Si(100)-(2×1) with the dangling bond of every dimer atom saturated by one F, surface Si atom (bonded to H and 3 Si; 1.5 Å below the adsorbate-free surface's top heavy atom) beside reacted SiHMe3 (split into C3H9FSi (with F from the slab, with no bond to the surface) and H (on Si)), θ = 0.85 nm⁻² by r²SCAN on r²SCAN+rVV10 geometries (remark: other products may be lower) -> Bader charge on Si in the ground state 0.74 e, final-state partial charge on Si from Bader analysis, including the charge of the core hole -0.68 e